{"formula": "amorphous-phase InGaZnO4", "case": "Ga atom (neighbours O at 1.82, 1.84 and 1.87 Å; H at 1.59 Å; nearest metal In at 2.87 Å; 1.59 Å from the defect) at an O vacancy holding one H (charge -1; as H on metal; the missing O was bonded to 1 In, 2 Ga and 1 Zn; nearest metals Ga at 1.8 Å, Ga at 2.1 Å, In at 2.3 Å, Zn at 2.4 Å and In at 3.7 Å)", "xc": "LAK ΔSCF on r²SCAN geometries", "remark": "not checked against measurements; a learned potential made the glass; metals trap two of the electrons, and in HSE06 such forms are almost never as stable as charge +1; without the cell's charged background, about 0.2 eV higher per unit of positive charge", "EB(Ga 2p) − ⟨EB(Ga 2p, defect-free film)⟩ [eV]": -0.35}